* Pb<sub>2</sub>Tl<sub>2</sub>O<sub>3</sub> in C2/c: r2SCAN Tl 6s orbital occupancy per atom 1.7, occupied Tl 6s band centre relative to the VBM -4.05 eV, Tl 6p orbital occupancy per atom 0.9, occupied Tl 6p band centre relative to the VBM -2.55 eV, Pb 6s orbital occupancy per atom 1.6, occupied Pb 6s band centre relative to the VBM -6.19 eV
* Pt<sub>3</sub>MgSr<sub>2</sub>Sb<sub>4</sub> in P-4m2, 121Sb Mössbauer spectrum: r2SCAN mean isomer shift δ with respect to InSb 0.55 mm/s
* C<sub>17</sub>H<sub>18</sub>N<sub>2</sub>O<sub>3</sub> in P-1: r²SCAN+rVV10 average Bader charge of C 0.12 e, average Bader charge of H 0.07 e, average Bader charge of O -0.74 e, average Bader charge of N -0.48 e
* SnIn<sub>4</sub>Mg<sub>5</sub> in P4/mmm: r2SCAN maximum ρλ over the transport axes 11.8 ×10⁻¹⁶ Ω m²